## zinc-blende CdTe (space group F-43m), +3% uniaxial strain along [001]
GGA-PBEsol results
strain energy: 2.239 meV/atom
uniaxial stress (tension positive): 0.776 GPa

## CaAl₂C₂ (space group P-3m1, trigonal)
r²SCAN results
remark: without LO-TO splitting
maximum zone-center phonon frequency (no LO-TO splitting): 598 cm-1

## BiSc2AlN4 (space group Pmmm)
GGA-PBEsol results
atomic volume: 11.9 Å³ per atom

## NaLa₂TlTe₄ (space group P2/m, monoclinic)
MACE-MPA-0 (machine-learned potential) results
ΔH_f: -1.30 eV/atom

## TiNb₂C₂ (space group Immm, orthorhombic)
SevenNet-0 (machine-learned potential) results
lowest q = 0 optical phonon frequency ν_opt (minus sign if imaginary): 167.0 cm-1

## CaCdF₄ (space group P4/mmm, tetragonal)
GGA-PBEsol results
remark: doubtful: two programs disagree under PBEsol
directionally averaged lattice thermal conductivity κ_L at 300 K: 4.074 W m⁻¹ K⁻¹
lattice thermal conductivity perpendicular to the c axis at 300 K: 4.236 W m⁻¹ K⁻¹
κ_L,c(300 K): 3.751 W m⁻¹ K⁻¹
average κ_L at 300 K (isotopically pure): 4.086 W m⁻¹ K⁻¹

## LiAuSn (space group P6₃/mmc, hexagonal)
r²SCAN results
ΔH_f: -0.43 eV/atom

## CrP (space group Cmcm, orthorhombic)
SCAN+rVV10 results
DOS near E_F (about ±0.2 eV): 0.864 states/eV per atom
average electron speed at the Fermi level: 2.596 10⁵ m/s

## Sn2PtS4Se2 (space group C2/m), -1% biaxial strain in the (100) plane
r²SCAN50 results
calculated E_g: 3.21 eV

## CuNb₂Sb₃ (space group P-4m2, tetragonal), -1.5% [001] uniaxial strain
r²SCAN results
unit cell dimension a: 3.778 Å
cell parameter along the c axis: 8.283 Å
D_calc: 8.632 g cm⁻³
mean nearest-neighbor separation: 2.795 Å
minimum first-shell distance around Nb: 2.857 Å
longest Nb bond length in the first coordination shell: 2.971 Å

## AlB2-type HfB₂, +0.75% (10-10) biaxial strain
PET-MAD-S 1.6 (machine-learned potential) results
remark: without LO-TO splitting
maximum zone-center phonon frequency (no LO-TO splitting): 754 cm-1

## Ta₈MnMo (space group P-1, triclinic), P = 2.5 GPa
r²SCAN results
unit cell dimension a: 5.396 Å
b lattice parameter: 5.402 Å
cell parameter along the c axis: 6.327 Å
D_calc: 15.75 g cm⁻³
mean nearest-neighbor separation: 2.706 Å
minimum first-shell distance around Mn: 2.703 Å

## Y₂PtGe (space group Amm2, orthorhombic)
GGA-PBEsol results
isotropic aggregate V_S: 2.252 km s⁻¹
θ_D from the mean sound velocity: 267.9 K

## Zn₂PbSeS₃ (space group Cm, monoclinic)
HSE results
⟨d⟩ from the Pb site to its 4 NNs: 2.535 Å

## Ca3Fe2CuO6 (space group C2/m)
GGA-PBEsol results
atomic volume: 11.4 Å³ per atom

## MgPt₂Ga (space group I4/mmm, tetragonal)
PET-OMat-S (machine-learned potential) results
bulk modulus B: 149 GPa

## PtAgZn6 (space group P-6m2)
GGA-PBEsol results
ΔH_f: -0.20 eV/atom

## ordered MoSe₁.₅Te₀.₅ (space group P-6m2, hexagonal)
PET-OMAD-S+D3(BJ) (machine-learned potential) results
remark: without LO-TO splitting
maximum zone-center phonon frequency (no LO-TO splitting): 350 cm-1

## CaAg₅ (space group F-43m, cubic)
r²SCAN results
atomic volume: 19.9 Å³ per atom

## RuLiZn₂ (space group P4/mmm, tetragonal)
DFT-LDA results
remark: without LO-TO splitting
maximum zone-center phonon frequency (no LO-TO splitting): 446 cm-1

## Pb₃GeO₆ (space group R-3, rhombohedral)
GGA-PBEsol results
remark: doubtful
mean electronic dielectric constant ε_∞: 9.133
directionally averaged long-wavelength refractive index: 3.022

## Fr₂TlInBr₆ (space group Fm-3m, cubic)
GGA-PBEsol results
remark: without LO-TO splitting
maximum zone-center phonon frequency (no LO-TO splitting): 167 cm-1

## Al₂TeSe₄ (space group I4/m, tetragonal), +1% (001) biaxial strain
PET-MAD-S 1.6 (machine-learned potential) results
strain energy: 0.653 meV/atom
mean in-plane stress (negative in compression): 0.378 GPa

## Cr₆N (space group P-31m, trigonal)
BLYP results
ΔH_f: 0.04 eV/atom